LDA (VWN) predicts that LuMg$_6$Y in P4/mmm, tetragonal (on the lattice of LuYIn6) (remark: doubtful) has a density of states within about 0.2 eV of the Fermi level of 0.891 states/eV per atom.
hybrid DFT (HSE06) predicts that Ag2CdGeSSe3 in No. 8 has a formation energy of -0.41 eV per atom.
DFT (r2SCAN) predicts that Ag$_2$CuNTe$_4$ in P$\bar{4}$2c, tetragonal has a density of 6.566 g/cm³, a mean distance to the nearest neighbour of 2.415 Å, a lattice constant a of 6.305 Å and a lattice constant c of 10.23 Å.
PET-OMat-S (machine-learned potential) gives Br$_2$Cl$_4$CsRbRu in I$\bar{4}$m2, tetragonal a formation energy of -1.33 eV per atom.
DFT (r2SCAN) gives Be$_2$CuScTe$_4$ in I$\bar{4}$2m, tetragonal an electron effective mass of 0.76 electron masses.
MACE-MPA-0 (machine-learned potential) predicts that Fe$_8$V in I4/mmm, tetragonal (+0.75% biaxial strain in the (001) plane) has an energy relative to the unstrained cell of 1.103 meV/atom and a mean in-plane stress, positive in tension of 1.966 GPa.
TPSS gives Co$_6$TiW in Fm$\bar{3}$m, cubic a formation energy of -0.19 eV per atom.
HSE06+D3 gives Ga$_3$In$_5$SSe$_7$ in P3m1, trigonal (+1.6% biaxial strain in the (0001) plane) a volume of 28.4 Å³ per atom.
SOGGA predicts that HfSe in P6$_3$/mmc, hexagonal has an elastic constant C33 of 279.4 GPa, an elastic constant C44 of 157.5 GPa, a Poisson's ratio (Hill average) of 0.224, a longitudinal speed of sound in a polycrystal of 4.868 km/s, a transverse speed of sound in a polycrystal of 2.902 km/s and an elastic Debye temperature of 362.2 K.
DFT (r2SCAN) predicts that Pt4Zn3Al in I4/mmm has an elastic constant C33 of 264.6 GPa, an elastic constant C44 of 81.12 GPa, a Poisson's ratio (Hill average) of 0.324, a longitudinal speed of sound in a polycrystal of 4.565 km/s, a transverse speed of sound in a polycrystal of 2.330 km/s and an elastic Debye temperature of 321.1 K.
rev-vdW-DF2 predicts that GeS$_8$Si$_3$ in I$\bar{4}$2m, tetragonal has an electron effective mass of 0.49 electron masses.
optB88-vdW predicts that RuTa$_2$ in C2/m, monoclinic (+2.4% uniaxial strain along [100], other dimensions held) has a density of states within about 0.2 eV of the Fermi level of 0.716 states/eV per atom.